[r²SCAN] Ca2Ir3PdSn4 in P-4m2: unscreened Drude plasma energy = 3.71 eV, minimum unscreened ħω_p over polarizations = 2.52 eV, first (lowest) plasmon energy = 12.83 eV, localized surface plasmon resonance quality factor −ε1/ε2 at 633 nm = 0.73, solar absorptance of an opaque sample = 37 %, visible light transmittance of a 10 nm film = 39 %